Simulation summary

Task: estimate the r2SCAN+rVV10 result for initially bare α-Al2O3(1-102), after replacing 8.2 O per nm² by S (in-plane supercell area: 1.22 nm2) (remark: a rebuilt layer, which a real surface needn't reach).
Answer: mean Bader charge before modification of surface Al bonded to 1 S of the added atoms 2.59 e, final-state mean Bader charge of surface aluminum bonded to 1 added S 2.53 e, average initial length of the Al–O back bonds left unbroken by the modification, for surface Al atoms that bond to 1 added S 1.928 Å and avg. Al-O back bond length, modified surface, intact bonds, surface Al with 1 added S 1.845 Å

Task: estimate the r2SCAN+rVV10 result for restructured clean β-Ga₂O₃(010) after a surface hydrogen uptake of 20.4 atoms nm⁻² (in-plane supercell area: 1.37 nm2) (remark: a rebuilt layer, which a real surface needn't reach).
Answer: mean net Bader charge before modification, lifted surface O atoms bonded to 2 added H atoms -1.32 e and mean Bader charge on the modified surface, lifted O bonded to 2 added H -1.19 e

Task: estimate the r2SCAN+rVV10 result for clean CoSi₂(111) (Si-Co-Si trilayer at the surface) after uptake of 12.8 O/nm² (in-plane supercell area: 1.10 nm2) (remark: a rebuilt layer, which a real surface needn't reach).
Answer: mean net Bader charge before modification, lifted surface Si atoms bonded to 4 added O atoms 0.41 e and mean Bader charge on the modified surface, lifted Si bonded to 4 added O 3.34 e

Task: estimate the r2SCAN+rVV10 result for I-adsorbed Au(100) (θ = 5.9 I/nm², initially adsorbate-free surface) (in-plane supercell area: 1.34 nm2).
Answer: mean Bader charge before modification of surface Au bonded to 1 I of the added atoms -0.05 e, final-state mean Bader charge of surface gold bonded to 1 added I 0.04 e, mean d(Au–Au) of intact back bonds, pre-modification, surface Au receiving 1 added I 2.891 Å and post-modification average Au–Au back-bond distance (unbroken bonds) at surface Au sites with 1 added I 2.900 Å

Q: What does r2SCAN+rVV10 give for a reconstructed α-cristobalite SiO₂(101) with NH₂, after adsorbing 2.5 HF per nm² (in-plane supercell area: 1.63 nm2) (remark: the surface is metastable, as it has a lower form)?
A: The mean Bader charge before modification of surface N bonded to 1 H of the added atoms is -1.61 e and the final-state mean Bader charge of surface nitrogen bonded to 1 added H is -1.11 e.

Task: estimate the r2SCAN+rVV10 result for initially bare Rh(111), after adsorbing 4.0 I per nm² (0.75 nm² cell) (remark: r2SCAN+rVV10's magnetism here may be an artefact).
Answer: mean Bader charge before modification of surface Rh bonded to 1 I of the added atoms -0.05 e, final-state mean Bader charge of surface rhodium bonded to 1 added I 0.00 e, mean d(Rh–Rh) of intact back bonds, pre-modification, surface Rh receiving 1 added I 2.668 Å and post-modification average Rh–Rh back-bond distance (unbroken bonds) at surface Rh sites with 1 added I 2.673 Å

Task: estimate the r2SCAN+rVV10 result for HF-loaded (4.1 per nm²) GaN(101̄0) with one OH bound to each top Ga and one H bound to each top N (in-plane supercell area: 0.99 nm2) (remark: a rebuilt layer, which a real surface needn't reach).
Answer: mean Bader charge before modification of surface Ga bonded to 2 F of the added atoms 1.75 e, final-state mean Bader charge of surface gallium bonded to 2 added F 1.87 e, average initial length of the Ga–N back bonds left unbroken by the modification, for surface Ga atoms that bond to 2 added F 1.946 Å and avg. Ga-N back bond length, modified surface, intact bonds, surface Ga with 2 added F 1.990 Å

Task: estimate the r2SCAN+rVV10 result for H-passivated 4H-SiC(0001̄), one H on each outermost C, after 4.1 HF per nm² have been taken up (in-plane supercell area: 0.98 nm2) (remark: a rebuilt layer, which a real surface needn't reach; on the hexagonally stacked one of this polytype's two terraces).
Answer: mean Bader charge before modification of surface C bonded to 1 H of the added atoms -2.54 e, final-state mean Bader charge of surface carbon bonded to 1 added H -1.82 e, average initial length of the C–Si back bonds left unbroken by the modification, for surface C atoms that bond to 1 added H 1.879 Å and avg. C-Si back bond length, modified surface, intact bonds, surface C with 1 added H 1.867 Å

Q: What does r2SCAN+rVV10 give for Ge(110), with one H on each top Ge atom, after adsorbing 0.7 HF per nm² (1.36 nm² cell) (remark: a rebuilt layer, which a real surface needn't reach)?
A: The mean Bader charge before modification of surface Ge bonded to 1 F of the added atoms is 0.31 e, the final-state mean Bader charge of surface germanium bonded to 1 added F is 0.99 e, the mean d(Ge–Ge) of intact back bonds, pre-modification, surface Ge receiving 1 added F is 2.431 Å and the post-modification average Ge–Ge back-bond distance (unbroken bonds) at surface Ge sites with 1 added F is 2.448 Å.

Q: What does r2SCAN+rVV10 give for an initially clean SrO-ended tetragonal SrTiO₃(001) slab in which 2.5 O nm⁻² have each been replaced by 2 Cl (in-plane supercell area: 1.21 nm2) (remark: a rebuilt layer, which a real surface needn't reach)?
A: The mean Bader charge before modification of surface Ti bonded to 1 Cl of the added atoms is 2.32 e, the final-state mean Bader charge of surface titanium bonded to 1 added Cl is 2.28 e, the average initial length of the Ti–O back bonds left unbroken by the modification, for surface Ti atoms that bond to 1 added Cl is 1.957 Å and the avg. Ti-O back bond length, modified surface, intact bonds, surface Ti with 1 added Cl is 1.910 Å.

Task: estimate the r2SCAN+rVV10 result for initially bare monoclinic WO3(001), after adsorbing 5.5 HBr per nm² (1.08 nm² cell).
Answer: mean Bader charge before modification of surface O bonded to 3 H of the added atoms -0.79 e and final-state mean Bader charge of surface oxygen bonded to 3 added H -1.20 e

Q: What does r2SCAN+rVV10 give for the Si(111) surface, reconstructed (2×2) with adatoms and rest atoms and initially bare, after adsorbing 5.9 HBr per square nanometre (in-plane supercell area: 1.53 nm2) (remark: a rebuilt layer, which a real surface needn't reach)?
A: The mean Bader charge before modification of surface Si bonded to 1 H of the added atoms is 0.03 e, the final-state mean Bader charge of surface silicon bonded to 1 added H is 0.76 e, the mean d(Si–Si) of intact back bonds, pre-modification, surface Si receiving 1 added H is 2.383 Å and the post-modification average Si–Si back-bond distance (unbroken bonds) at surface Si sites with 1 added H is 2.345 Å.

Task: estimate the r2SCAN+rVV10 result for O-adsorbed Ag(100) (θ = 12.0 O/nm², initially adsorbate-free surface) (in-plane supercell area: 1.33 nm2) (remark: a rebuilt layer, which a real surface needn't reach).
Answer: mean net Bader charge before modification, lifted surface Ag atoms bonded to 2 added O atoms -0.02 e, mean Bader charge on the modified surface, lifted Ag bonded to 2 added O 0.52 e, mean interatomic distance r(Ag–Ag) in the intact back bonds before the surface is modified, for a lifted surface Ag that goes on to bind 2 added O 2.874 Å and final (post-modification) average length of the surviving Ag–Ag back bonds of a lifted surface Ag that has gained 2 O from the added atoms 2.899 Å

Task: estimate the r2SCAN+rVV10 result for Br-adsorbed Mo(211) (θ = 1.0 Br/nm², initially adsorbate-free surface) (in-plane supercell area: 0.97 nm2) (remark: r2SCAN+rVV10's magnetism here may be an artefact).
Answer: mean Bader charge before modification of surface Mo bonded to 1 Br of the added atoms -0.16 e, final-state mean Bader charge of surface molybdenum bonded to 1 added Br 0.10 e, mean d(Mo–Mo) of intact back bonds, pre-modification, surface Mo receiving 1 added Br 2.644 Å and post-modification average Mo–Mo back-bond distance (unbroken bonds) at surface Mo sites with 1 added Br 2.673 Å

Task: estimate the r2SCAN+rVV10 result for a rearranged form of bare monoclinic ZrO2(001), after replacing 2.8 O per nm² by S (in-plane supercell area: 1.07 nm2).
Answer: mean Bader charge before modification of surface Zr bonded to 1 S of the added atoms 2.61 e, final-state mean Bader charge of surface zirconium bonded to 1 added S 2.53 e, average initial length of the Zr–O back bonds left unbroken by the modification, for surface Zr atoms that bond to 1 added S 2.116 Å and avg. Zr-O back bond length, modified surface, intact bonds, surface Zr with 1 added S 2.146 Å

Task: estimate the r2SCAN+rVV10 result for S-adsorbed Nb(110) (θ = 3.3 S/nm², initially adsorbate-free surface) (in-plane supercell area: 0.92 nm2).
Answer: mean Bader charge before modification of surface Nb bonded to 1 S of the added atoms -0.10 e, final-state mean Bader charge of surface niobium bonded to 1 added S 0.21 e, mean d(Nb–Nb) of intact back bonds, pre-modification, surface Nb receiving 1 added S 2.827 Å and post-modification average Nb–Nb back-bond distance (unbroken bonds) at surface Nb sites with 1 added S 2.835 Å

Q: What does r2SCAN+rVV10 give for the β-Si₃N₄(101̄0) surface with NH₂ and NH densities of 4.5 and 4.5 per nm², after 6.0 HCl per nm² were adsorbed (in-plane supercell area: 1.32 nm2)?
A: The mean net Bader charge before modification, lifted surface N atoms bonded to 2 added H atoms is -1.57 e and the mean Bader charge on the modified surface, lifted N bonded to 2 added H is -1.14 e.

Q: What does r2SCAN+rVV10 give for initially bare Ru(10-10), after adsorbing 1.1 F per nm² (0.92 nm² cell) (remark: r2SCAN+rVV10's magnetism here may be an artefact)?
A: The mean Bader charge before modification of surface Ru bonded to 1 F of the added atoms is -0.04 e, the final-state mean Bader charge of surface ruthenium bonded to 1 added F is 0.22 e, the mean d(Ru–Ru) of intact back bonds, pre-modification, surface Ru receiving 1 added F is 2.627 Å and the post-modification average Ru–Ru back-bond distance (unbroken bonds) at surface Ru sites with 1 added F is 2.645 Å.

Task: estimate the r2SCAN+rVV10 result for the (100) surface of Si₀.₅Ge₀.₅, reconstructed p(2×2) with buckled dimers and initially bare, after adsorbing 6.5 H per square nanometre (in-plane supercell area: 1.23 nm2) (remark: one random arrangement of the alloy).
Answer: mean Bader charge before modification of surface Si bonded to 1 H of the added atoms 0.03 e, final-state mean Bader charge of surface silicon bonded to 1 added H 0.86 e, mean interatomic distance prior to modification along the retained back-bonds to Ge and Si neighbours, for surface Si later bound to 1 newly introduced H 2.382 Å and average length of intact back bonds to Ge and Si after modification, for surface Si bonded to 1 added H 2.398 Å

Task: estimate the r2SCAN+rVV10 result for AlN(0001) (0.75 ML OH and 0.25 ML H₂O filling the Al top sites) + 6.0 HCl adsorbed per nm² (in-plane supercell area: 1.00 nm2) (remark: a rebuilt layer, which a real surface needn't reach; the polar slab has an unscreened field; the starting surface has a lower form).
Answer: mean Bader charge before modification of surface N bonded to 1 H of the added atoms -2.49 e, final-state mean Bader charge of surface nitrogen bonded to 1 added H -2.04 e, average initial length of the N–Al back bonds left unbroken by the modification, for surface N atoms that bond to 1 added H 1.890 Å and avg. N-Al back bond length, modified surface, intact bonds, surface N with 1 added H 1.862 Å

Task: estimate the r2SCAN+rVV10 result for hydroxylated MgO(111), with 13.1 bridging OH per nm², after adsorbing 2.2 HCl per nm² (0.92 nm² cell).
Answer: mean Bader charge before modification of surface O bonded to 1 H of the added atoms -1.43 e, final-state mean Bader charge of surface oxygen bonded to 1 added H -1.37 e, average initial length of the O–Mg back bonds left unbroken by the modification, for surface O atoms that bond to 1 added H 2.015 Å and avg. O-Mg back bond length, modified surface, intact bonds, surface O with 1 added H 2.253 Å

Task: estimate the r2SCAN+rVV10 result for diamond(111), with one H on each top C atom, after adsorbing 4.6 H per nm² (in-plane supercell area: 0.88 nm2) (remark: a rebuilt layer, which a real surface needn't reach).
Answer: mean net Bader charge before modification, lifted surface C atoms bonded to 1 added H atoms 0.02 e, mean Bader charge on the modified surface, lifted C bonded to 1 added H -0.06 e, mean interatomic distance r(C–C) in the intact back bonds before the surface is modified, for a lifted surface C that goes on to bind 1 added H 1.532 Å and final (post-modification) average length of the surviving C–C back bonds of a lifted surface C that has gained 1 H from the added atoms 1.338 Å

Task: estimate the r2SCAN+rVV10 result for initially bare (110)-oriented InP after a surface uptake of 8.2 × 10¹⁴ HCl/cm² (in-plane supercell area: 1.47 nm2) (remark: a rebuilt layer, which a real surface needn't reach).
Answer: mean net Bader charge before modification, lifted surface In atoms bonded to 3 added Cl atoms 0.87 e, mean Bader charge on the modified surface, lifted In bonded to 3 added Cl 1.38 e, initial mean length of the In–P back bonds that survive modification, for surface In that ends up lifted and bonded to 3 added Cl 2.509 Å and average post-modification In–P bond distance over the unbroken backbonds of lifted surface In coordinated to 3 added Cl 2.466 Å

Task: estimate the r2SCAN+rVV10 result for I-covered (0.6 per nm²) rearranged C54-TiSi₂(001), starting from the bare surface (in-plane supercell area: 1.57 nm2).
Answer: mean Bader charge before modification of surface Ti bonded to 1 I of the added atoms 1.18 e, final-state mean Bader charge of surface titanium bonded to 1 added I 1.23 e, mean interatomic distance prior to modification along the retained back-bonds to Si and Ti neighbours, for surface Ti later bound to 1 newly introduced I 2.660 Å and average length of intact back bonds to Si and Ti after modification, for surface Ti bonded to 1 added I 2.723 Å